| Formula | System | Method | Remark | Intensity-weighted band centre (harmonic) [cm-1] | Harmonic wavenumber after deuteration (H → D) [cm-1] |
|---|---|---|---|---|---|
| (101) surface of α-cristobalite SiO2 with 4.9 NH2 groups per nm² | band of the antisymmetric N-H stretch of weakly hydrogen-bonded NH2 bonded to Si (2 modes per cell) at the reacting site after the step N-H* + HfCl4 → N-HfCl3* + HCl, 1.6 nm² surface cell | r²SCAN+rVV10 | such values missed their lab check in r2SCAN+rVV10; one of several forms of this termination; the product may have lower forms | 3584 | 2638 |